Simulation summary

With r2SCAN+rVV10, we obtain for the band of the O-H stretch of weakly hydrogen-bonded OH bonded to Ga and W (one mode per cell) at the reacting site after the step O-WF5* + H2O → O-WF4(OH)* + HF (earlier: WF6 binds at O-H and loses F as HF) on amorphous InGaZnO₄ with 6.9 OH/nm² (1.2 nm² cell) (remark: such values missed their lab check in r2SCAN+rVV10; one small patch, and a learned potential made the glass; the product may have lower forms; rough for a hydrogen-bonded group) an anharmonic wavenumber (Morse estimate) of 3462 cm-1. With ωB97M-V//ωB97X-D3(BJ), we obtain for the gas-phase dissociation SeMe(NiPr2)⁻ (in loosely held pieces) → SeMe + NiPr2⁻ (remark: not checked against measurements) a dissociation energy at 0 K of 1.39 eV.